First-principles data

association complex formed by SiH₃OCH₃ and BH₃ in the gas phase before they exchange ligands to yield SiH₄ and BH₂OCH₃, singlet by ωB97X-D3(BJ) → d(B–O) for the bond formed by the reaction 1.64 Å, Mayer bond order for the boron–oxygen bond established in the course of the reaction 0.51
second transition state in the aqueous cleavage of the B-O bond of B(OH)F-OSi(OH)3 (a cluster model of borosilicate glass) by OH⁻ with N(CH3)4⁺, 3 further explicit waters, etchant at 1 mol/L, its parts already together, associative path; at this point: B-O breaks by B3LYP-D4/C-PCM → B–O distance to the leaving group 2.240 Å, magnitude of the imaginary frequency ν‡ 146 cm⁻¹